Simulation summary

crystal; symmetry; system; theory; remark; result
beta-FeP₄; -; (001) biaxial strain, ε_∥ = -4.5%, ε_⊥ = 0; PBEsol; -; "hole effective mass (harmonic mean over directions) 0.701 m₀; strain energy 89.22 meV atom⁻¹; mean in-plane stress σ_∥ (positive = tensile) -24.83 GPa"
ordered Hf₀.₅Zr₀.₅O₂; Pmmn, orthorhombic; -; LDA; doubtful; hole effective mass (harmonic mean over directions) 1.152 m₀
La₂ScInO₆; P2₁/c, monoclinic; (001) biaxial strain, ε_∥ = +2.4%, ε_⊥ = 0; PBEsol; -; "hole effective mass (harmonic mean over directions) 1.250 m₀; mean in-plane stress σ_∥ (positive = tensile) 8.169 GPa"
LaLuAl₂O₆; R32, rhombohedral; -; r2SCAN; doubtful; hole effective mass (harmonic mean over directions) 0.982 m₀